Computed values

SevenNet-l3i5 (machine-learned potential) predicts that cubic Mg-Co-In compound MgCo₂In (Fm3̄m, cubic) has an E_f of 0.04 eV/atom.
GGA-PBEsol gives LaSc2InN4 (I4/mmm) an E_f of -1.15 eV/atom.
optPBE-vdW gives hexagonal Ba₃NP (P6₃/mmc, hexagonal) an E_f of -0.87 eV/atom.
PET-OMat-S (machine-learned potential) predicts that rhombohedral lithium yttrium selenide LiYSe₂ (R3m, rhombohedral) has an E_f of -1.66 eV/atom.
HSE gives monoclinic Ga₂Si₂O₇ (C2/m, monoclinic) an E_f of -2.42 eV/atom.
GGA-PBEsol predicts that Zn3Al2Te6 (R3) has an E_f of -0.39 eV/atom.
rVV10 predicts that monoclinic ordered In₀.₅Ga₀.₅Se₀.₅S₀.₂₅Te₀.₂₅ (Cm, monoclinic) has an E_f of -0.47 eV/atom.
r²SCAN predicts that monoclinic sodium silver gold carbide Na₃AgAu₂C₆ (C2/m, monoclinic) has an E_f of 0.19 eV/atom.